When MnFeCo₃Ni₃ (Pmmm) is calculated with DFT (LDA), the calculated band-gap energy is 0.0 eV.
When 4H-SiC (+0.5% biaxial strain in the (0001) plane) is calculated with DFT (LDA), the calculated band-gap energy is 2.2 eV. Measurements on unstrained SiC (4H, P63mc) find a band gap of 3.23 eV (indirect).
When orthorhombic ZnSiN2 (Pna21) (+2% biaxial strain in the (010) plane, other dimensions held) is calculated with HSE06@PBE, the calculated band-gap energy is 4.3 eV.
We ran PBE0@PBE on ordered MgIn₀.₅Ga₀.₅AlO₄ (Pm) and found that its calculated band-gap energy is 4.9 eV.